Calculated properties

At the CHGNet 0.3.0 (machine-learned potential) level, AgNaF<sub>2</sub> (space group P2<sub>1</sub>/m, no. 11) (-1% [100] uniaxial strain) shows an energy relative to the unstrained cell of 0.162 meV/atom and a uniaxial stress, positive in tension of -0.296 GPa.

At the hybrid DFT (HSE06) level, Ga<sub>4</sub>PAsSb<sub>2</sub> (space group Pmm2, no. 25) (+1.5% [010] uniaxial strain) shows a lattice constant a of 4.140 Å, a lattice constant b of 8.408 Å, a lattice constant c of 5.822 Å, a density of 5.149 g/cm³, a mean distance to the nearest neighbour of 2.493 Å and a shortest distance from As to its first shell of neighbours of 2.493 Å.